The band of the symmetric C-H stretch of CH3 bonded to N (5 modes per cell) at the reacting site after the step Zr-O-H* + Hf(NMe2)4 → Zr-O-Hf(NMe2)3* + HNMe2 (earlier: ZrCl4 binds at O-H and loses Cl as HCl, then H2O replaces the grafted group's Cl with OH, releasing HCl (three times)) on α-cristobalite SiO2(101) with 4.9 single silanols per nm² (1.6 nm² cell) was studied in r²SCAN+rVV10 (remark: the product may have lower forms), where its mean internuclear distance r of the bonds taking part in the stretch equals 1.101 Å and its Cartesian force constant of the bonded pair projected onto the bond axis equals 27.3 eV/Å².
the aqueous conversion of [Ce(C4H4O5)(H2O)6]⁺ (tricapped trigonal prismatic, doublet, ligand bound by 1 alcohol OH and 2 carboxyl O, protonated at coordinated alcohol O) to [Ce(C4H4O5)(H2O)7]⁺ (dodecahedral, doublet, ligand bound by 1 carboxyl O, protonated at alcohol O) (balanced by liquid water; ligand, in any protonation state: L-malate) was studied in LC-ωPBE-D3(BJ)/SMD//B3LYP-D4 with no outer waters (remark: not checked against measurements), where its standard Gibbs free energy change at 25 °C equals 12.8 kJ mol⁻¹.
Within DD-r²SCAN, a complex of a Ca-on-Al substitution and a N monovacancy in wurtzite AlN (#186) (spin state with total moment 1 μB for defect charge +1 and 0 μB for defect charge 0) (remark: from an extrapolated curve; such barriers missed their lab check, and real ones can be far lower) is found to have an Eb,p (classical, CC diagram, q = 0 before capture) of 0.37 eV.
Within r²SCAN+rVV10, the reaction Ge-O + HCl → Ge-Cl + H-O of one molecule with one Ge-O bond in glassy GeO₂ (lowest among the bonds of this kind examined) (remark: this method missed its lab check on reaction energies; a learned potential made the glass; the attacked bond doesn't fully break) is found to have a ΔEr with respect to the isolated gas molecule and the empty glass host (exothermic if < 0) of -1.00 eV.
Pca2₁ HfO₂ with Sr on 6.25% and Nb on 12.5% of the cation sites (zero stress, single Hf₂₆Nb₄Sr₂O₆₄ SQS, lowest-energy unconstrained switching path found, 32 f.u. reversed) was studied in r²SCAN+rVV10, where its volume per cation site (TS) equals 33.90 Å^3 and its calculated bandgap (at the transition state) equals 3.46 eV.
Within rev-vdW-DF2, (CH₃)₂NNH₂ adsorbed on a (111) iridium surface already carrying 1.9 ethylcyclopentadienyl ligands per square nanometer (cell cross-section 1.61 nm^2) is found to have a closest N(ads)–Ir(surf) contact of 2.19 Å, a r(C–N) within the adsorbate of 1.45 Å and an internal N-N bond length of the adsorbate of 1.45 Å.
Within harmonic transition-state theory on RPBE//rev-vdW-DF2, the elementary step MoBr₄* → MoBr₃* + Br* on the Si termination of tetragonal MoSi₂(112) at 5.6 nm⁻² I precoverage (cell cross-section 1.24 nm^2) (remark: the surface itself rearranges; the layer rearranges into a higher form than its reference, and a lower one may exist; the search may have missed a lower arrangement of the layer; may be too fast, as any rise to the separated fragments isn't counted; the reactant is unbound in this method, so this means little) is found to have a log10(kf/s⁻¹) at 200 °C of 2.5, a log10(kf/s⁻¹) at 300 °C of 4.2 and a log10(kf/s⁻¹) at 400 °C of 5.4.
A complex of a Si-on-B substitution and a B monovacancy in zinc-blende BN (charge -1, spin 1/2, about Cs symmetry, nucleus: N with 4 B at 1.56 to 1.58 Å, 2.43 Å from the atom with the most spin, mean of 2 alike) was studied in hybrid DFT (HSE06), where its isotropic ¹⁴N hfcc equals 8.67 MHz, its ¹⁴N dipolar HFCC A_dip (A∥ = A_iso + 2A_dip) equals 2.71 MHz, its ¹⁴N NQCC equals 0.14 MHz, its η_EFG equals 0.06, its local spin population from Voronoi analysis equals 0.042 electrons and its site-projected net spin of s character (PAW sphere) equals 0.004 electrons.
A Ba-on-Y substitution in YAG (Y₃Al₅O₁₂) (#230) was studied in DD-RSH-CAM (remark: a lower state may be missing; the host's gap may be too wide; this method missed its lab check), where its (+1/0) defect level above the top of the valence band equals 2.00 eV, its (+1/0) defect level below the bottom of the conduction band equals 6.08 eV, its (0/-1) defect level above the top of the valence band equals 2.34 eV and its (0/-1) defect level below the bottom of the conduction band equals 5.74 eV.
Within HSE06 on r²SCAN geometries, an O atom (bonded to 1 In and 2 Ga; 2.38 Å from the defect) at interstitial H (charge -1; as H on metal; nearest metals Ga at 1.5 Å, Ga at 2.8 Å, Ga at 3.0 Å, Ga at 3.3 Å and In at 3.4 Å) in amorphous InGaO_x (In/Ga = 1/2) (remark: such values missed their lab check; a learned potential made the glass; usually not the lowest form at this charge) is found to have a ¹⁷O C_Q of 5.56 MHz.
An O atom (neighbours Ga at 1.85 Å (which has 4 O), Ga at 1.86 Å (4 O), Zn at 2.00 Å (4 O); 3.36 Å from the defect) at an O vacancy (charge +2; the missing O was bonded to 2 Ga and 1 Zn; nearest metals Zn at 2.1 Å, Ga at 2.3 Å, Ga at 2.9 Å, Ga at 3.0 Å and Zn at 3.7 Å) in amorphous mixed oxide of indium, gallium and zinc in the atomic proportions 1:2:1 was studied in r²SCAN with a full core hole (remark: such values missed their lab check; a learned potential made the glass), where its oxygen K-edge absorption threshold shift ΔE relative to the same atom in the absence of the defect equals -0.19 eV and its defect-induced shift of the same atom's O K-edge absorption centroid equals 0.42 eV.
Within r²SCAN on r²SCAN+rVV10 geometries, reacted hexafluoroacetylacetone (enol) (split into C5HF6O2 (on In) and H (on O)) on In₂O₃(111) (bixbyite, hydroxylated, bridging OH: 3.4 nm⁻²) (adsorption density 0.56 nm⁻²) (remark: other products may be lower) is found to have an adsorbate-induced vacuum level shift relative to the adsorbate-free surface of 0.29 eV.
SiH(a) → H(a) + Si(a) on the Ru(0001) surface predosed with fluorine to a coverage of 11.8 atoms/nm² (cell cross-section 1.02 nm^2) was studied in harmonic transition-state theory on r²SCAN+rVV10//rev-vdW-DF2 (remark: the same calculation in rev-vdW-DF2 missed its lab check on clean surfaces' barriers; only an estimate, as no saddle converged), where its log10 of the backward rate constant in site⁻¹ s⁻¹ at 300 °C and unit coverages equals 11.4.
the aqueous cleavage of the Mo-O bond of MoO2(OH)-OMoO2OH (a cluster model of MoO3) by NH2OH (by its O) (3 further explicit waters, etchant at 1 mol/L, an alternative to the lowest path found, a path on which the metal first binds the new group) was studied in PBE0-D3(BJ)/SMD//B3LYP-D4 (remark: this method missed its lab check; the metal has fewer neighbors than in many solids, so may react far more easily than its film; the metal may hold too few waters; ωB97M-V's barriers on metals are below measured ones; forms with a further bridge, which can be much lower, were left out), where its maximum Gibbs energy rise from the reactants or any minimum to a later transition state at 25 °C equals 43.0 kJ mol⁻¹.
Within RPBE//rev-vdW-DF2, NiCl on the Ni/Si-terminated (111) surface of NiSi at an initial Cl coverage of 6.9 atoms nm⁻² (cell cross-section 1.16 nm^2) (remark: the same calculation in rev-vdW-DF2 missed its lab check on clean surfaces; the layer rearranges into a higher form than its reference, and a lower one may exist) is found to have a formation energy with Ni(s), HCl(g) and H₂(g) as reference states of -0.36 eV and a ΔΔE_ads vs. clean surface (positive = weaker binding) of 1.25 eV.
A complex of a Cl-on-O substitution and a Mg-on-Ga substitution in monoclinic Ga₂O₃ (lowest-energy configuration for each charge state) was studied in DD-r²SCAN (remark: not checked against measurements), where its (+1/0) defect level above the top of the valence band equals 1.25 eV, its pressure coefficient of the (+1/0) transition level relative to the valence band maximum equals -10 meV/GPa and its linear pressure coefficient of E_CBM − ε(+1/0) equals 55 meV/GPa.
Within binary-encounter-Bethe (BEB) theory on Hartree-Fock orbitals with an ωB97M-V threshold, gaseous B(OiPr) (name: isopropoxoboron) (remark: this method missed its lab check) is found to have a total electron-impact ionization cross section at the peak of 10.6 Å².
Within LAK ΔSCF on r²SCAN geometries, a Ga atom (with a share of the trapped electrons; neighbours O at 1.86, 1.87 and 2.05 Å; nearest metal Zn at 2.40 Å; 2.12 Å from the defect) at an O vacancy with one H 2.5 Å away (charge -1; as H on metal; the missing O was bonded to 2 Ga and 2 Zn; the metals nearest to the vacant site are Zn at 1.6 Å, Ga at 2.1 Å, Ga at 2.2 Å, Zn at 2.4 Å and Ga at 3.6 Å) in amorphous GaZnO_x (Ga/Zn = 2/1) (remark: not checked against measurements; a learned potential made the glass; metals trap two of the electrons; without the cell's charged background, about 0.2 eV higher per unit of positive charge) is found to have a Ga 2p XPS binding energy shift vs. the mean over Ga atoms in the defect-free film of -0.97 eV.
Within one-shot HSE06 on r²SCAN+rVV10 orbitals and geometries, a free-standing (110) film of 6 cation layers cut from rutile (P42/mnm) SnO2 (2×1 cell, bare, doped with 2 Ga for Sn and 1 O vacancy per 43 Å² cell, dopants in the second cation layer) (remark: the same calculation in r2SCAN+rVV10 missed its lab check) is found to have an energy change on moving Ga from the film's middle to the site, negative if favorable of 0.044 eV per Ga.
gaseous Mo(CO)5(NMe3) (name: pentacarbonyl(trimethylamine)molybdenum) was studied in ωB97M-V//ωB97X-D3(BJ), where its energy of the optimised cation relative to the vertically ionised molecule equals -0.35 eV and its anion relaxation energy, E(relaxed) − E(at neutral geometry), for an anion in loosely bound fragments equals -0.42 eV.
Within rev-vdW-DF2//r²SCAN+rVV10, the reaction Si-H* + La(iPrCp)3 → Si-La(iPrCp)2* + iPrCpH (ligand exchange on a hydrogen-ended surface) on (2×1) dimer reconstruction of silicon (100) bearing one chemisorbed hydrogen atom on each dimer atom (slab area 1.18 nm² per cell) (remark: not checked against measurements; crowded by its periodic images) is found to have a ΔE‡ relative to the adsorbed reactants of 1.14 eV, a transition state energy ETS referenced to the non-interacting reactants of 0.11 eV and a back-reaction barrier from the surface-bound products of 0.09 eV.
Within transition-state theory on RPBE with r²SCAN+rVV10's prefactor, a single Hf adatom at an A step (with a square microfacet) of Cu(111) (remark: the same calculation in r2SCAN+rVV10 missed its lab check on barriers; the adatom is metastable, as it's lower once it enters or rearranges the surface; the prefactor is assumed, and may be tenfold off; only a scale, as the barrier is under 3 kT) is found to have a push-out rate per path for descending the step at 25 °C of 1.4e+12 s⁻¹, a push-out rate per path for descending the step at 100 °C of 1.4e+12 s⁻¹, a push-out rate per path for descending the step at 250 °C of 1.4e+12 s⁻¹ and a push-out rate per path for descending the step at 400 °C of 1.4e+12 s⁻¹.
the wet-etch step in which aqueous F⁻ with NH₄⁺ cleaves the Si-Si bond of SiF₃-SiH₃ (cluster model of Si) (3 extra explicit H2O, [preassociated etchant] = 1 M, associative mechanism) was studied in r²SCAN-D4/SMD//B3LYP-D4 (remark: this method missed its lab check), where its maximum Gibbs energy rise from the reactants or any minimum to a later transition state at 25 °C equals 76.9 kJ mol⁻¹ and its per-bond log10 TST rate (rate in s⁻¹) for 1 M preassociated etchant at T = 25 °C equals -0.7.
Within RPBE on rescaled r²SCAN geometries, a free-standing (001) slab, 3.14 nm thick, of orthorhombic IrSi (#62) (40 atomic layers thick, terminated on each side by Si 0.89 Å above the next Ir plane before relaxation, current in the [100] direction at 300 K) (remark: not checked against measurements) is found to have a ballistic Landauer conductance per unit width at μ − EF = -0.2 eV of 8.55 G₀/nm, a ballistic Landauer conductance per unit width at μ − EF = -0.1 eV of 6.58 G₀/nm, a ballistic Landauer conductance per unit width at μ − EF = +0.1 eV of 5.53 G₀/nm and a ballistic Landauer conductance per unit width at μ − EF = +0.2 eV of 5.43 G₀/nm.